* bare C54-TiSi2(001), O atom (bonded to C, and to Ti of the surface) of intact adsorbed hexafluoroacetylacetone (enol), coverage 0.64 per nm²: RPBE ΔSCF on r2SCAN+rVV10 geometries (remark: its lab check passed, but had no case like this; the thin slab distorts; the surface is metastable, as it has a lower form) O 1s binding energy (referenced to the Fermi level, calibrated to one measured line) 531.64 eV
* SiO2/Si0.75Ge0.25(001) system with the in-plane lattice parameter fixed to that of Si, mean line of the regular Si atoms inside the amorphous SiO2 in a stack: PBEsol ΔSCF on HSE06 geometries (remark: one small model of the interface; the alloy is an ordered stand-in; the frozen core made Si's shifts 12% too large in test molecules; includes this model's interface dipole) EB − ⟨EB⟩ for Si 2p (average taken inside the Si0.75Ge0.25) 3.90 eV
* hydroxyl-covered wurtzite-type ZnO(0001) bearing 5.6 bridge-bonded OH groups per square nanometer, surface Zn atom (bonded to 3 O, and to Cl of the adsorbate; 1.3 Å below the adsorbate-free surface's top heavy atom) beside intact adsorbed MoO2Cl2, coverage = 0.92/nm2: HSE06 ΔSCF on r2SCAN+rVV10 geometries (remark: its lab check passed, but had no case like this; the slab has an unscreened polarization field; partly dissociated, with a bond stretched by over 18%; the slab's own field lowers the top's lines by roughly 0.2 eV against the substrate's; its calibration, in a metal, may not carry over; a bond of the surface opens) Zn 2p3/2 XPS peak position on a binding-energy scale zeroed at the adsorbate-free surface's vacuum level and calibrated with one measured line 1024.48 eV
* zirconium dioxide (ZrO2) in P42/nmc, substitutional gallium impurity at the zirconium site: DFT (r2SCAN) dNN(Ga–O) at q = +1 1.86 Å, displacement of Ga from the lattice site in charge state +1 0.42 Å, dNN(Ga–O) at q = -1 1.91 Å, displacement of Ga from the lattice site in charge state -1 0.00 Å
* InP (F-43m) with C on 3.12% of the In sites (6.1×10²⁰ cm⁻³), periodic array of neutral dopants, at the undoped r2SCAN+rVV10 lattice, site symmetry 3m, no spin-orbit coupling: TASK on r2SCAN geometries (remark: not checked against measurements; another form is close in energy, and other methods may prefer it) dopant-induced energy shift of the lowest level arising from conduction-band-edge splitting in the majority-spin channel -0.471 eV, majority-spin spectral weight of the lowest CBM sublevel 50 %, ΔE on doping (2nd-lowest sublevel of the split CB edge, majority spin) 0.316 eV, spectral weight of the second-lowest level into which the conduction band edge splits (majority spin) 39 %
* carbon (C) in Fd-3m, biaxial tension, εxx = εyy, σzz = 0, z ⊥ (111): DFT (r2SCAN) lowest vibrational frequency of a small supercell biaxially strained by 16% (rigid translations removed, imaginary shown as negative) 12.77 THz
* gaseous SiF(OiPr), name: fluoro(isopropoxo)silicon: ωB97M-V//ωB97X-D3(BJ) (remark: not checked against measurements; the ion is at best metastable) EA (adiabatic) -0.10 eV
* fragmentation of a free Ni(O2CH) molecule into Ni⁺ + O2CH⁻ by inelastic electron scattering: B2GP-PLYP-D3(BJ)//ωB97X-D3(BJ) (remark: not checked against measurements) thermodynamic energy threshold E_thr at 0 K 8.26 eV
* 4H-silicon carbide, iron interstitial defect, μ_tot(q = +2) = 2 μB, μ_tot(q = +1) = 3 μB, q = +2 in a metastable atomic configuration: DD-r2SCAN (remark: a lower electronic state was found; such values missed their lab check) reorganization energy in charge state +2, from the optimized geometry of charge state +1 0.41 eV, Huang–Rhys factor S for relaxation in charge state +2 from the geometry of charge state +1 7.0, accepting-mode phonon energy ħΩ for charge state +2, along the +2/+1 configuration coordinate 52 meV, reorganization energy in charge state +1, from the optimized geometry of charge state +2 0.42 eV, Huang–Rhys factor S for relaxation in charge state +1 from the geometry of charge state +2 7.2, accepting-mode phonon energy ħΩ for charge state +1, along the +2/+1 configuration coordinate 51 meV
* amorphous In-Ga-Zn-O (In:Ga:Zn = 1:3:6), O atom (bonded to 1 Ga and 2 Zn at 1.79 to 2.00 Å), quenched, defect-free, sample ID 2: HSE06 on r2SCAN geometries (remark: such values missed their lab check; a learned potential made the glass) nuclear quadrupole coupling constant C_Q of ¹⁷O 5.13 MHz
* Ru(0001), with a quarter layer of O in hcp hollows (2×2), Si atom (in C3H9Si; bonded to 3 C, and to O of the surface) of reacted SiMe3Cl (split into C3H9Si (on O) and Cl (on Ru)), coverage 0.99 per nm²: r2SCAN on r2SCAN+rVV10 geometries (remark: other products may be lower) ground-state Bader charge of Si 2.89 e, Bader charge of Si with the core hole (hole charge included) 2.25 e, increase in the adsorbate's Bader electron population with the core hole (an overestimate of the charge transfer) 0.44
* reaction H2SO4 + Ge(OH)3(OSiH3) → S(O)2(OH)(OGe(OH)3) + SiH3(OH) in aqueous solution, non-ionized species at 1 mol·L⁻¹ in pure water, solvent not modeled explicitly: LC-ωPBE-D3(BJ)/SMD//B3LYP-D4 (remark: checked against only a few measurements) change in Gibbs energy on reaction at 25 °C 7.2 kJ/mol
* isolated system of one neutral neon atom and one neutral chlorine atom, lowest-energy electronic state found: scalar-relativistic r2SCAN highest occupied one-electron energy level at an internuclear separation of 1.5 Å -5.16 eV, highest occupied one-electron energy level at an internuclear separation of 1.6 Å -6.17 eV, highest occupied one-electron energy level at an internuclear separation of 1.8 Å -7.79 eV, highest occupied one-electron energy level at an internuclear separation of 2 Å -8.02 eV, highest occupied one-electron energy level at an internuclear separation of 2.2 Å -8.18 eV, highest occupied one-electron energy level at an internuclear separation of 2.4 Å -8.29 eV
* cyclo[CH(SiCl)CHCHCHCH] adsorbed on Ni/Si-terminated NiSi(010) (axes b < a < c): optB88-vdW//rev-vdW-DF2 (remark: the same calculation in rev-vdW-DF2 missed its lab check) formation energy ΔEf with respect to gaseous HCl, SiH4, CH4 and H2 2.71 eV
* gaseous O3, name: ozone: CCSD(T)//ωB97X-D3(BJ) (remark: not checked against measurements; DFT may falsely share the charge between the ion's pieces) adiabatic ionization energy (the cation is much stretched) 12.37 eV
* Co in Fm-3m, B migration by the interstitial mechanism, ferromagnetic: RPBE + harmonic transition-state theory (remark: this method missed its lab check on diffusivities) base-10 logarithm of the diffusivity D (m²/s) at 100 °C -24.2, base-10 logarithm of the diffusivity D (m²/s) at 400 °C -16.0, base-10 logarithm of the diffusivity D (m²/s) at 800 °C -12.1, apparent activation energy of the diffusion coefficient at 400 °C 1.38 eV, common logarithm of the diffusion frequency factor D₀ in m²/s at 400 °C -5.7
* amorphous In-Zn-O with In:Zn = 1:3, O atom (of a hydroxyl; neighbours Zn at 1.96 Å (which has 4 O), In at 2.08 Å (5 O); H at 0.976 Å; 0.98 Å from the defect) at interstitial H (charge -1; as a hydroxyl; nearest metals Zn at 2.4 Å, Zn at 2.4 Å, In at 2.5 Å, In at 2.6 Å and Zn at 3.4 Å): LAK ΔSCF on r2SCAN geometries (remark: a learned potential made the glass; it may ionize in a larger cell; metals trap two of the electrons, and in HSE06 such forms are almost never as stable as charge +1; without the cell's charged background, about 0.2 eV higher per unit of positive charge) O 1s core-level shift (CLS) from the mean O binding energy in the pristine film 0.85 eV
* bare Ru(0001) vs. a-HfO2 (6.7 OH/nm²), initial uptake of tetrakis(dimethylamido)hafnium after the inhibitor diethyl sulfide (100 Pa; a layer with a one-molecule gap in each cell wherever it stays), precursor partial pressure 10 Pa: transition-state theory on rev-vdW-DF2//r2SCAN+rVV10 (no better than guessing on published processes) (remark: this method missed its lab check on sticking probabilities; first steps on ideal surfaces, not a film's selectivity; one patch of a glass that a learned potential made; this approach missed its lab check on selectivity; uptake on Ru(0001) is rough) log10(R_Ru(0001)/R_HfO2) for uptake at 150 °C -6.5, log10(R_Ru(0001)/R_HfO2) for uptake at 250 °C -7.3, log10(R_Ru(0001)/R_HfO2) for uptake at 350 °C -7.6
* a-SiOCN containing 11 at.% H (Si40O40N18C10H14 cell), one CO molecule, at rest in the lowest-energy site of one cell, centered 2.73 Å from the nearest atom of the pristine glass, shortest contact O–H 2.47 Å: r2SCAN+rVV10 (remark: the glass is a bond-switching model; for the intact gas, which may also react with the glass) highest harmonic eigenfrequency of the guest with the glass immobilised 2170 1/cm, 2nd highest harmonic frequency of the guest (host atoms fixed) 160 1/cm, 3rd highest harmonic frequency of the guest (host atoms fixed) 100 1/cm, rigid-host harmonic frequency ω of guest mode 4 (in descending order of frequency) 90 1/cm, rigid-host harmonic frequency ω of guest mode 5 (in descending order of frequency) 70 1/cm, rigid-host harmonic frequency ω of guest mode 6 (in descending order of frequency) 50 1/cm
* melt-quenched amorphous InGaZnO4 (quench rate 270 K/ps), O atom (bonded to 2 In, 1 Ga and 1 Zn at 1.85 to 2.40 Å), quenched, defect-free, sample ID 8: r2SCAN with semicore states (remark: such values missed their lab check; a learned potential made the glass; the sign means little, as η is near 1) nuclear quadrupole coupling constant C_Q of ¹⁷O -3.61 MHz
* the gas-phase dissociative ionization e⁻ + WCl3Br → WCl3⁺ + Br + 2 e⁻: B2GP-PLYP-D3(BJ)//ωB97X-D3(BJ) (remark: not checked against measurements; a ground state's spin is unsure) thermodynamic energy threshold E_thr at 0 K 11.50 eV
* bare Cu(111) slab, reaction [C2H5S]* + HfCl4 → Cl* + [C2H5S]HfCl3 at a full inhibitor layer of ethanethiol (bound by EtSH → C2H5S* + ½ H2; 6.1 per nm²), slab cell with a surface area of 1.48 nm²: rev-vdW-DF2//r2SCAN+rVV10 (remark: not checked against measurements; the separated products may be too high) E(separated products) − E(separated reactants) 0.68 eV
* normal-density amorphous SiO2 generated by bond switching, reaction Si-O + NH3 → Si-NH2 + H-O of one molecule with one Si-O bond, attack on the Si of an SiO4 unit at one 1.63 Å bond chosen for a low saddle point, leaving O shared by 2 Si with a bridging angle of 131°: PBE0-D3(BJ) on r2SCAN+rVV10 geometries (remark: the glass is a bond-switching model) theoretical Γ-point band gap of the cell before the molecule is introduced 8.31 eV, theoretical reactant-state energy gap of the cell at the Gamma point (molecule alongside) 7.80 eV, theoretical E_LUMO − E_HOMO at Γ for the TS cell 6.90 eV, theoretical Γ–Γ gap of the periodic cell in the product configuration 6.59 eV
* electron-impact cracking of PO2Cl gas to POCl⁺ + O + 2e⁻: PBE0-D3(BJ)//ωB97X-D3(BJ) (remark: not checked against measurements) thermodynamic energy threshold E_thr at 0 K 15.72 eV